SiCl₂N(CH₃)₂* dissociation to SiClN(CH₃)₂* + Cl* on Si-terminated PtSi(011) (cell axes ordered b < a < c) by r²SCAN+rVV10//rev-vdW-DF2 (remark: the same calculation in rev-vdW-DF2 missed its lab check) → activation energy from the adsorbed reactant 0.65 eV